pristine a-InGaZnO4 after substitution of S for 3.4 O/nm², 1.16 nm² cell
functional: HSE06//r²SCAN+rVV10
remark: one patch of a glass that a learned potential made
highest occupied level of the slab's upper half (relative to vacuum): -7.11 eV
lowest unoccupied level of the slab's upper half (relative to vacuum): -5.08 eV

intermediate of the gas-phase reaction Ru(C2H5)Cp(CO)2 + Si(NH2)4 → Ru(NH2)Cp(CO)2 + Si(NH2)3(CH2CH3), singlet, with both the old and the new bonds, off the path; second reactant: a molecular model of an amino group; surface modeled: silicon nitride
functional: r²SCAN-D4//ωB97X-D3(BJ)
remark: not checked against measurements
enthalpy at 298 K relative to the separated reactants: 142.4 kJ/mol

polar orthorhombic (Pca21) ZrO2 with Ce on 12.5% of the cation sites, (001) film at +2% biaxial strain, one quasi-random Zr28Ce4O64 cell
functional: r²SCAN+rVV10
density: 5.993 g/cm³
effective polar phonon frequency: 268 cm-1

the gas-phase reaction WOF4(NMe3) → WOF4 + NMe3
functional: a collision-limit estimate on ωB97M(2)//PBE0-D3(BJ)
remark: not checked against measurements
log10 of an upper bound on the high-pressure rate constant in s⁻¹ (200 °C): 5.0
log10 of an upper bound on the high-pressure rate constant in s⁻¹ (300 °C): 7.3
log10 of an upper bound on the high-pressure rate constant in s⁻¹ (400 °C): 8.8

a free-standing (100) film of 2 cation layers cut from polar orthorhombic (Pca21) HfO2, polar axis c, with 2 × (O replaced by 2 F) on each face per 25 Å² cell
functional: r²SCAN+rVV10
remark: not checked against measurements; the k-mesh can miss a band edge
electron affinity (from the bulk band edge, mean of both faces): 4.71 eV

N on O's site in a stack of orthorhombic Hf0.5Zr0.5O2 between TiN(111) electrodes with 5.6 more O per nm², 1.5 Å from the electrode's outer plane at interface 1, at a site bonded to 2 Hf + 3 Ti, 6.3×10¹³ per cm²
functional: LAK
remark: one site in one model
number of Bader electrons that the electrode gains from the defect: -0.41
Bader charge of the N atom: -1.90 e

rutile TiO2 in P42/mnm, La on Ti's site
functional: DFT (r2SCAN)
distance from the La atom to its nearest neighbour, O (charge +1): 2.21 Å
displacement of the La atom from the lattice site (charge +1): 0.58 Å
distance from the La atom to its nearest neighbour, O (charge -1): 2.22 Å
displacement of the La atom from the lattice site (charge -1): 0.39 Å

the gas-phase dissociative ionization e⁻ + HfCp2(OMe)2 → HfCp(OMe)2⁺ + Cp + 2 e⁻
functional: ωB97M-V//ωB97X-D3(BJ)
remark: not checked against measurements
thermochemical threshold energy at 0 K: 9.32 eV